Simulation summary

Compound	Symmetry	Case	Functional	Remark	Result
Sc6Se2S3	C2/m	-	DFT (LDA)	-	mean density of states in a window of roughly ±0.4 eV centred on EF 0.551 states/eV per atom
Ti3Cu3O	Fd-3m	Al substituting for Cu (12-fold site), 1 in 12	DFT-PBEsol	doubtful: the average over energy may be far from the value at the Fermi level itself, and can even change the other way	mean density of states in a window of roughly ±0.4 eV centred on EF 0.863 states/eV per atom
CaMg5AlGa	No. 15	-	DFT-PBEsol	-	mean density of states in a window of roughly ±0.4 eV centred on EF 0.388 states/eV per atom
Nb15In	No. 221	neutral O in an interstitial position (O_i), 32-atom cell	DFT-r2SCAN	-	mean density of states in a window of roughly ±0.4 eV centred on EF 0.967 states/eV per atom
V12AuSi3	No. 47	Ta substituting for vanadium (Ta_V) (site 4 of 5), 1 in 24	DFT-PBEsol	-	mean density of states in a window of roughly ±0.4 eV centred on EF 1.177 states/eV per atom
Co3IrGa4	No. 47	-	DFT-PBEsol	-	mean density of states in a window of roughly ±0.4 eV centred on EF 0.534 states/eV per atom; spin polarization around the Fermi energy 6.51 %; G_VRH 67.84 GPa; aggregate Young's modulus Y (VRH) 183.6 GPa; largest normal-mode wavenumber at the simulation cell's Brillouin-zone center 280.6 cm^-1; largest local magnetic moment (spin contribution) 0.224 Bohr magnetons
Ti3Nb3GeSi2	P-62m	-	DFT-PBEsol	-	mean density of states in a window of roughly ±0.4 eV centred on EF 0.776 states/eV per atom; G_VRH 88.81 GPa; aggregate Young's modulus Y (VRH) 228.4 GPa; C11 292.5 GPa; C12 113.0 GPa; C13 134.8 GPa
LaAg6Al2	No. 123	Ge substituting for Al (Ge_Al), 1 in 8	DFT-r2SCAN	-	mean density of states in a window of roughly ±0.4 eV centred on EF 0.387 states/eV per atom
MnAl5	No. 11	-	DFT-HSE06	-	mean density of states in a window of roughly ±0.4 eV centred on EF 0.339 states/eV per atom
FePd7	No. 139	-	DFT-PBEsol	-	mean density of states in a window of roughly ±0.4 eV centred on EF 1.127 states/eV per atom; spin polarization around the Fermi energy -18.13 %; largest local magnetic moment (spin contribution) 3.338 Bohr magnetons
Ti2IrGe2	No. 12	Zn substituting for Ge (Zn_Ge) (4-fold site), 1 in 12	DFT-r2SCAN	-	mean density of states in a window of roughly ±0.4 eV centred on EF 0.586 states/eV per atom
Ta4Nb3	No. 166	-	DFT-HSE06	-	mean density of states in a window of roughly ±0.4 eV centred on EF 1.130 states/eV per atom
MgZr2In	No. 123	Pb substituting for Mg (Pb_Mg), 1 in 8	SOGGA	-	mean density of states in a window of roughly ±0.4 eV centred on EF 0.836 states/eV per atom
Ba8RhPt3	No. 166	-	r2SCAN+D3(BJ)-ATM	-	mean density of states in a window of roughly ±0.4 eV centred on EF 0.583 states/eV per atom
Ta2WSe2Te4	No. 156	Br substituting for Se (Br_Se) (site 1 of 2), 1 in 8	rev-vdW-DF2	doubtful: the cells may differ in a second way, such as a distortion that only some of them made, so their differences needn't come from the stated change	mean density of states in a window of roughly ±0.4 eV centred on EF 0.629 states/eV per atom
tetragonal PbVO3	-	-	TPSS	-	mean density of states in a window of roughly ±0.4 eV centred on EF 0.202 states/eV per atom; spin polarization around the Fermi energy 94.41 %; largest local magnetic moment (spin contribution) 0.954 Bohr magnetons
La2Co2GeSi	No. 99	-	r2SCAN+rVV10	-	mean density of states in a window of roughly ±0.4 eV centred on EF 0.655 states/eV per atom; spin polarization around the Fermi energy 5.08 %; largest local magnetic moment (spin contribution) 0.744 Bohr magnetons
MgCrFe2B4	Pmmm	-	r2SCAN+rVV10	-	mean density of states in a window of roughly ±0.4 eV centred on EF 0.326 states/eV per atom; spin polarization around the Fermi energy -17.89 %; largest local magnetic moment (spin contribution) 1.709 Bohr magnetons
Cr6AlP	Pm-3	Cu substituting for Cr, 1 in 24	DFT-HSE06	-	mean density of states in a window of roughly ±0.4 eV centred on EF 0.500 states/eV per atom
2H-metallic silver	-	substitutional Sn impurity (Sn_Ag), 1 in 36	DFT-PBEsol	doubtful	mean density of states in a window of roughly ±0.4 eV centred on EF 0.265 states/eV per atom
Au8CuIn2	Immm	neutral Au-on-In antisite, 33-atom cell	DFT-r2SCAN	-	mean density of states in a window of roughly ±0.4 eV centred on EF 0.300 states/eV per atom
Sc4O5	I4/m	-	DFT-HSE06	-	mean density of states in a window of roughly ±0.4 eV centred on EF 0.248 states/eV per atom
Nb3Te4	P63/m	-	DFT-r2SCAN	-	mean density of states in a window of roughly ±0.4 eV centred on EF 0.413 states/eV per atom
Pt5CuP	No. 123	neutral Cu antisite on the Pt site (Cu_Pt) (11-fold site), 28-atom cell	DFT-PBEsol	-	mean density of states in a window of roughly ±0.4 eV centred on EF 0.719 states/eV per atom